First-principles data

[r2SCAN] Al [Fm-3m, no. 225], Cu-F pair (Cu on Al's site and F off-centre on a vacant Al site), supercell of 108 sites, pair distance 3.36 Å, ideal sites 4.88 Å apart, 2 shared host neighbours, F with 3 neighbouring Al: shortest F-Al distance = 1.94 Å, displacement of F off the lattice site = 1.54 Å
[r2SCAN] interstitial F at the Σ7 (321)[-111] symmetric tilt grain boundary in CsCl-type NiAl, 3.26 solute atoms/nm² (remark: the solute changed the boundary's structure): shortest F-Al distance = 1.84 Å, Bader charge of the F solute = -1.02 e, expansion normal to the boundary, relative to the clean one = 0.49 Å
[r2SCAN] ScAl [Pm-3m, no. 221], F trapped at a vacancy of Sc, fluorine with 2 Al and 3 Sc in its coordination shell: shortest F-Al distance = 1.99 Å, shortest F-Sc distance = 2.34 Å, distance of F from the nearest ideal Al site (an occupied one) = 1.69 Å, distance of F from the nearest vacated Sc site = 2.4 Å
[r2SCAN] Σ9 (221)[1-10] symmetric tilt CSL boundary in a bicrystal of CsCl-type RuAl with fluorine in interstitial boundary sites, 3.75 solute atoms/nm²: shortest F-Al distance = 1.80 Å, shortest F-Ru distance = 2.42 Å, Bader charge of the F solute = -0.92 e, expansion normal to the boundary, relative to the clean one = 0.27 Å
[r2SCAN] Al₃Sc [Pm-3m, no. 221], Fᵢ, ground-state configuration, F adjacent to 3 Al and 1 Sc: shortest F-Al distance = 1.94 Å, shortest F-Sc distance = 2.21 Å, distance of F from the nearest ideal Al site = 1.69 Å
[r2SCAN] Mo₃Al [Pm-3n, no. 223], Fᵢ, other low-energy F position, 1 Al + 3 Mo coordination, distance to nearest ideal Al site 1.47 Å: shortest F-Al distance = 1.77 Å, shortest F-Mo distance = 2.12 Å
[r2SCAN] Ru₂Al₃ [I4/mmm, no. 139], Fᵢ, ground-state configuration, F adjacent to 3 Al and 1 Ru: shortest F-Al distance = 1.72 Å, shortest F-Ru distance = 2.22 Å, distance of F from the nearest ideal Al site = 1.28 Å